Task: estimate the r2SCAN result for the (110) surface of Sc4ZrAg5 (P4/mmm) (9.5 Å film).
Answer: surface energy 1.24 J/m²

Q: What does LDA give for Ir3Rh (111) (Pm-3m) (13.2 Å film) (remark: doubtful: it includes the strain energy of another functional's geometry)?
A: The surface energy is 3.12 J/m².

Task: estimate the HISS result for Ca2ZrO4 (100) (Pbam) (8.5 Å film) (remark: doubtful: it includes the strain energy of another functional's geometry).
Answer: surface energy 1.56 J/m²

Task: estimate the r2SCAN result for Pb4SnSe4Te (010) (Cm) (4.3 Å film).
Answer: surface energy 0.21 J/m²

Q: What does HSE06 give for NbRh (001) (P2/m) (4.5 Å film) (remark: doubtful: it includes the strain energy of another functional's geometry)?
A: The surface energy is 2.24 J/m².

Task: estimate the HSEsol result for VNi2Ga (100) (I4/mmm) (3.9 Å film) (remark: doubtful: it includes the strain energy of another functional's geometry).
Answer: surface energy 2.20 J/m²

Task: estimate the vdW-DF3-opt1 result for the (110) surface of MgCdSSe (P4/mmm) (16.3 Å film) (remark: doubtful: it includes the strain energy of another functional's geometry).
Answer: surface energy 0.40 J/m²

Task: estimate the BLYP result for CaLa4Zn5 (110) (P4/mmm) (10.4 Å film) (remark: doubtful: it includes the strain energy of another functional's geometry).
Answer: surface energy 0.68 J/m²

Task: estimate the vdW-DF-C09 result for AgBSe2 (110) (I-42d) (8.0 Å film) (remark: doubtful: it includes the strain energy of another functional's geometry).
Answer: surface energy 0.40 J/m²

Q: What does MACE-MPA-0 (machine-learned potential) give for the (100) surface of NbVN2 (Imm2) (4.3 Å film)?
A: The surface energy is 1.95 J/m².

Task: estimate the HSE06 result for ZnGePAs (010) (Cc) (7.8 Å film).
Answer: surface energy 0.73 J/m²

Task: estimate the LDA result for VNiGa2 (110) (P4/mmm) (7.7 Å film) (remark: doubtful: it includes the strain energy of another functional's geometry).
Answer: surface energy 1.82 J/m²

Q: What does HSE06 give for CaZnGe (11-20) (P63/mmc) (6.4 Å film) (remark: doubtful: it includes the strain energy of another functional's geometry)?
A: The surface energy is 1.14 J/m².

Task: estimate the PBEsol result for the (10-11) surface of GeSb2Se2Te2 (R-3m) (3.5 Å film).
Answer: surface energy 0.42 J/m²

Q: What does HSE06 give for MgZrN2 (101) (I41/amd) (16.0 Å film)?
A: The surface energy is 1.58 J/m².

Task: estimate the MACE-MPA-0 (machine-learned potential) result for VCrMnGe (110) (F-43m) (8.1 Å film).
Answer: surface energy 1.92 J/m²